Calculated properties

| compound | symmetry | theory | crystal density [g/cm^3] | ΔE vs. competing phases [meV/atom] | E_coh [eV atom⁻¹] | experiment |
|---|---|---|---|---|---|---|
| Mg-stabilized sodium β″-alumina (Al10MgNa2O17) | R3m, #160 | r2SCAN+rVV10 | 3.33 | 13 | 6.20 | Al10MgNa2O17 (β''-Al2O3, R-3m): density 3.3 g/cm³ |
| LaOSe | P21/c, #14 | r2SCAN+rVV10 | 5.97 | 92 | 6.07 | - |